Simulation summary

rev-vdW-DF2 gives the reaction Al(hfac)I2* → AlI2* + hfac* on Al/Cu-terminated η2-CuAl(001) (axes b < c < a) (hfac: hexafluoroacetylacetonate) (remark: DFT didn't follow the whole path) an Al-O bond length in the transition state (breaking bond) of 3.98 Å, a magnitude of the imaginary frequency at the transition state in the rigid-slab approximation of 8 cm-1, a q_ads(TS), net Bader charge of -2.30 e and a ZPE correction to the forward barrier of -0.02 eV.
rev-vdW-DF2 predicts that the reaction Al(N(CH3)2)2(dmap)* → Al(N(CH3)2)2* + dmap* on Al-terminated NiAl(100) (dmap: 1-dimethylamino-2-propoxide) has an Al-O bond length in the transition state (breaking bond) of 2.88 Å, a magnitude of the imaginary frequency at the transition state in the rigid-slab approximation of 76 cm-1, a q_ads(TS), net Bader charge of -1.72 e and a ZPE correction to the forward barrier of -0.02 eV.
rev-vdW-DF2 gives Al(acac)(CH3)* → Al(CH3)* + acac* on Ru(10-11) (acac: acetylacetonate) (remark: the barrier may be too low, as DFT didn't follow the whole path) an Al-O bond length in the transition state (breaking bond) of 3.28 Å, a magnitude of the imaginary frequency at the transition state in the rigid-slab approximation of 42 cm-1, a q_ads(TS), net Bader charge of 0.02 e and a ZPE correction to the forward barrier of -0.06 eV.